MgCd₂S₃ (#71)
functional: GGA-PBEsol
wavenumber of the lowest-lying optical phonon at the Brillouin zone centre (negative if imaginary): 77.58 cm-1
lattice thermal conductivity at room temperature, averaged over x, y and z: 3.041 W/(m K)
average lattice thermal conductivity of the isotopically pure crystal at room temperature: 3.053 W/(m K)

Mg3BN3 (P4/mmm)
functional: rVV10
wavenumber of the lowest-lying optical phonon at the Brillouin zone centre (negative if imaginary): 148.4 cm-1

BeO₂ (#205)
functional: r²SCAN
low-frequency dielectric constant: 15.2

Ba₂Br₅ (#72)
functional: optPBE-vdW
atomic volume: 33.7 Å3/atom

rock-salt InAs, (001) biaxial strain, ε = +2%
functional: HSE
density of states within about 0.2 eV of the Fermi energy: 0.513 states/eV per atom
average v_F: 8.579 10⁵ m/s
energy difference ΔE with respect to the unstrained lattice: 9.492 meV/atom
avg. in-plane stress (+ = tension): 3.117 GPa

Sc₅Co₄Ni (#123), under uniaxial strain of +2.4% in the [100] direction
functional: SevenNet-l3i5 (machine-learned potential)
remark: without LO-TO splitting
highest optical phonon frequency at Γ: 293 cm-1

MgCdZn₃Te₅ (#160)
functional: HSE
calculated E_g (direct): 2.026 eV

GeP (#166)
functional: LDA (VWN)
density of states within about 0.2 eV of the Fermi energy: 0.082 states/eV per atom